DFT results

At the rev-vdW-DF2 level, HfZrSe₃Te in P3m1 shows a volume of 26 Å³/atom.
At the WC level, Ti3CN2 in I4/mmm (remark: doubtful: it includes the strain energy of another functional's geometry) shows a formation energy per atom of -1.6 eV atom⁻¹.
According to DFT (r2SCAN), MgFeO₂ (magnesium iron oxide) in R3̄m (+3% uniaxial deformation along [11̄00]) has a net magnetization of 1.0 μB/atom.
At the DFT (PBEsol) level, SnPbSi₂O₈ in Pm shows a volume of 10 Å³/atom.